Compound & Space group & System & Method & Remark & Result \\
\hline
dinickel silicide & No. 62 & at stoichiometry & PBEsol + transition-state theory with r²SCAN vibrations & the same calculation in r2SCAN missed its lab check on diffusion in compounds; a lower path may exist & Ea(Df.u., ∥ c, 300 °C) for net transport of whole formula units, non-tracer 3.01 eV; log10 of the mass-transport (not tracer) diffusion coefficient of whole formula units in cm²/s at 100 °C along the c axis -42.3; log10 of the mass-transport (not tracer) diffusion coefficient of whole formula units in cm²/s at 300 °C along the c axis -28.1; log10 of the mass-transport (not tracer) diffusion coefficient of whole formula units in cm²/s at 400 °C along the c axis -24.2 \\
hydrogenated amorphous silicon carbide (a-SiC:H, 42 at.% H, Si40C44H60 cell) & - & one HF molecule & r²SCAN+rVV10 & not checked against measurements; the glass is a bond-switching model & 5-cell median of the bottleneck energy on the easiest permeation path through the glass, relative to the permeant in vacuum 0.67 eV; ZPE-corrected Ea for permeation (energy maximum on the lowest-barrier route through the amorphous solid, relative to the free gaseous permeant, median of 5 cells) 0.73 eV; median Ea for diffusion (highest transition state on the easiest route through the glass vs. the most stable site, n = 5 cells) 1.09 eV; ZPE-corrected diffusion barrier (highest point on the lowest-barrier path through the glass, relative to the most stable site, median of 5 cells) 1.09 eV \\